- the reaction CH* → C* + H* on Mo(111): harmonic transition-state theory on rev-vdW-DF2 (remark: this method missed its lab check on barriers) log10 k_fwd (s⁻¹) at 200 °C 6.3, log10 k_fwd (s⁻¹) at 300 °C 7.5, log10 k_fwd (s⁻¹) at 400 °C 8.4, log10 of the site-normalized backward rate constant in s⁻¹ at unit coverages, 300 °C 7.0
- the reaction Ru(EtCp)(dmpd)* + H* → Ru(EtCp)* + Hdmpd* on Ru(10-15), Hdmpd: 2,4-dimethyl-1,3-pentadiene, dmpd: 2,4-dimethylpentadienyl: harmonic transition-state theory on optB88-vdW//rev-vdW-DF2 (remark: the same calculation in rev-vdW-DF2 missed its lab check on barriers; the barrier may be far too high, as the path may not begin at the reactant's lowest pose; only an estimate, as no saddle converged) log10 k_fwd (s⁻¹ per site, unit coverages) at 200 °C -5.4, log10 k_fwd (s⁻¹ per site, unit coverages) at 300 °C -2.2, log10 k_fwd (s⁻¹ per site, unit coverages) at 400 °C 0.1, log10 of the site-normalized backward rate constant in s⁻¹ at unit coverages, 300 °C -16.0
- *CHCHC + *O → *CCHC + *OH on Rh(111): harmonic transition-state theory on r²SCAN+rVV10//rev-vdW-DF2 (remark: the same calculation in rev-vdW-DF2 missed its lab check on barriers; the slab's lower magnetic state isn't used) log10 k_fwd (s⁻¹ per site, unit coverages) at 200 °C -2.6, log10 k_fwd (s⁻¹ per site, unit coverages) at 300 °C 0.2, log10 k_fwd (s⁻¹ per site, unit coverages) at 400 °C 2.2, log10 of the site-normalized backward rate constant in s⁻¹ at unit coverages, 300 °C 3.8
- the reaction SiCl3CH3* → CH3* + SiCl3* on Si-terminated C49-TiSi2(021) (axes a < c < b): harmonic transition-state theory on RPBE//rev-vdW-DF2 (remark: the reactant is unbound in this method, so this means little) log10 k_fwd (s⁻¹) at 200 °C -10.7, log10 k_fwd (s⁻¹) at 300 °C -6.7, log10 k_fwd (s⁻¹) at 400 °C -3.9
- surface reaction cyclo[C(CH₃)(NCH₃)N(CH₃)SiH](ads) → cyclo[C(CH₃)(NCH₃)N(CH₃)Si](ads) + H(ads) on Ir(111): harmonic transition-state theory on optB88-vdW//rev-vdW-DF2 (remark: the same calculation in rev-vdW-DF2 missed its lab check on barriers; a bond is so stretched that an adsorbate may be little more than its pieces) log10 k_fwd (s⁻¹) at 200 °C 8.4, log10 k_fwd (s⁻¹) at 300 °C 9.2, log10 k_fwd (s⁻¹) at 400 °C 9.9
- MoNF* → MoF* + N* on the Mo/N-terminated β-Mo₂N(001) surface: harmonic transition-state theory on r²SCAN+rVV10//rev-vdW-DF2 (remark: the same calculation in rev-vdW-DF2 missed its lab check on barriers; the surface itself rearranges) log10 k_fwd (s⁻¹) at 200 °C 1.9, log10 k_fwd (s⁻¹) at 300 °C 3.8, log10 k_fwd (s⁻¹) at 400 °C 5.2, log10 of the site-normalized backward rate constant in s⁻¹ at unit coverages, 300 °C 6.5